| Crystal | Method | Voigt–Reuss–Hill shear modulus [GPa] | E_VRH [GPa] | Elastic constant C11 [GPa] | Elastic constant C12 [GPa] | Elastic constant C13 [GPa] | Elastic constant C33 [GPa] |
|---|---|---|---|---|---|---|---|
| beta-magnesium chloride | PET-OMAD-S+D3(BJ) (machine-learned potential) | 18.72 | 46.96 | 82.95 | 24.89 | 12.66 | 41.25 |